Calculated properties

Formula, System, Method, Remark, Result
intermediate in the aqueous oxidation of the Si-H bond of Si(OSiH3)3-H (a cluster model of silicon's native oxide) by H2O2 with NH3, "3 further explicit waters, etchant at 1 mol/L, its parts already together, multistep oxidation; at this point: adduct", B3LYP-D4/C-PCM, -, silicon–hydrogen separation along the bond to the leaving group 1.486 Å
O lattice diffusion in face-centred cubic Rh, -, RPBE, the same calculation in r2SCAN missed its lab check, Q = E_f + Em (E_f = 0 if no defect must form) 1.33 eV
a-In–Ga–Zn–O with cation ratio In:Ga:Zn = 10:1:1, "O atom (bonded to 4 In; 3.33 Å from the defect) at interstitial H (charge -1; as a hydroxyl; nearest metals Ga at 2.4 Å, In at 2.4 Å, Zn at 2.6 Å, In at 2.8 Å and In at 3.1 Å)", r2SCAN, "such values missed their lab check; a learned potential made the glass; metals trap two of the electrons, and in HSE06 such forms are almost never as stable as charge +1; includes a lasting rearrangement of the glass", nuclear quadrupole coupling constant C_Q of ¹⁷O 1.65 MHz; asymmetry parameter of the nuclear quadrupole interaction 0.69
O vacancy with added H near the amorphous SiO2/amorphous InGaZnO4 interface, "a-SiO2 side of interface 1, d = 0.3 Å", HISS, one site in one model; a nearby site is lower; a lower state of another sort isn't counted; the passivant doesn't stay bonded at the defect; its depth differs with its charge; not checked against measurements, "energy of reaction for passivation, atoms referenced to H2 molecules, Fermi energy at midgap of a-InGaZnO4 (negative = exothermic) -1.48 eV"
single antimony adatom at a close-packed step of Mo(110), -, transition-state theory on RPBE with r2SCAN+rVV10's prefactor, "the same calculation in r2SCAN+rVV10 missed its lab check on barriers; the prefactor is assumed, and may be tenfold off", push-out rate per path for descending the step at 25 °C 9.3e-05 s⁻¹; push-out rate per path for descending the step at 100 °C 0.18 s⁻¹; push-out rate per path for descending the step at 250 °C 960 s⁻¹; push-out rate per path for descending the step at 400 °C 110000 s⁻¹
O atom loss from gaseous RhOCl to form RhCl, -, r2SCAN-D4//ωB97X-D3(BJ), not checked against measurements, BDE(0 K) 4.32 eV
niobium on hafnium's site in a stack of monoclinic HfO2(010) sandwiched between TiN(001) electrodes with 3.7 more oxygen atoms per nm², "2.9 Å from the electrode's outermost atomic layer at interface 1, bonded to 6 O, 9.4×10¹³ cm⁻²", LAK, one site in one model; only its sign was checked against measurements, electron injection barrier shift (positive = EWF increase) 0.00 eV
neutral Al atom interacting with a neutral Cu atom in vacuum, "lowest electronic state found, unrestricted calculation", scalar-relativistic r2SCAN, -, expectation value of the total spin-squared operator S² at r = 0.2 Å 0.00; expectation value of the total spin-squared operator S² at r = 0.25 Å 2.01; expectation value of the total spin-squared operator S² at r = 0.3 Å 2.01; expectation value of the total spin-squared operator S² at r = 0.35 Å 2.01; expectation value of the total spin-squared operator S² at r = 0.4 Å 2.01; expectation value of the total spin-squared operator S² at r = 0.45 Å 2.01